{"formula": "CaLaZn(100) slab", "sg": "I4mm", "case": "9.0 Å thick layer", "xc": "r2SCAN+SOC", "work function [eV]": 3.02}
{"formula": "In₇GaSe₆S₂", "sg": "P1", "case": "neutral indium vacancy (site 4 of 7), 32-site supercell", "xc": "HSE06+D3(BJ)", "calculated widest gap near the Fermi level [eV]": 1.229, "calculated gap between filled and empty levels [eV]": 0.000}
{"formula": "Sc4Rh3Cu", "sg": "P4/mmm", "case": "(110) surface, 11.2 Å film", "xc": "r2SCAN+SOC", "density of states within about 0.2 eV of the Fermi level [states/eV per atom]": 0.683}
{"formula": "Ca₂IrAgC", "sg": "P4/mmm", "case": "neutral carbon vacancy, 30-site supercell", "xc": "GGA-PBEsol", "density of states within about 0.4 eV of the Fermi level [states/eV per atom]": 0.427}